First-principles data

DD-RSH-CAM predicts that interstitial Mg in 2H-MoS2 [P63/mmc] has a shortest Mg–S bond length, q = +2 of 2.48 Å, a shortest Mg–S bond length, q = +1 of 2.48 Å and a shortest Mg–S bond length, q = 0 of 2.47 Å.